DFT (r2SCAN) predicts that Sr2CoGe (space group R3m) (+2% uniaxial strain along [0001], other dimensions held) has a DOS within ~0.2 eV of EF of 0.992 states/eV per atom, a strain energy of 1.572 meV atom⁻¹ and a uniaxial stress σ (positive in tension) of 0.809 GPa.
EAM (force field) gives TiAu₄ (space group I4/m, No. 87) (-2% isotropic strain within the (001) plane) a strain energy of 3.427 meV atom⁻¹ and a half-trace of the in-plane stress tensor (compression negative) of -1.717 GPa.
r2SCAN+D3(BJ) gives C₆H₆Br₂N₂O (space group P-1, No. 2) a V/N of 12 Å^3/atom.
DFT (r2SCAN) gives Hf₃Mo₂C₂N₃ (space group R3m, No. 160) (cell parameters taken from Hf₃Cr₂C₂N₃) a DOS within ~0.2 eV of EF of 0.409 states/eV per atom.
MACE-MPA-0 (machine-learned potential) predicts that wurtzite-stannite Ag₂HgSnSe₄ (uniaxial [001] strain of +2%, laterally clamped) has a strain energy of 2.493 meV atom⁻¹ and a uniaxial stress σ (positive in tension) of 1.348 GPa.
SOGGA11 predicts that Pt3SnSb2 (space group Cmcm) has a ΔHf of -0.6 eV/atom.
v2-sregTM gives ordered W₀.₅Mo₀.₅O₃ (space group P3m1, No. 156) (P3m1 ordering, 67% unlike pairs) a computed Eg of 2.1 eV.
HISS gives In5Ga3Sb8 (space group C2/m) a DOS within ~0.4 eV of EF of 0.493 states/eV per atom.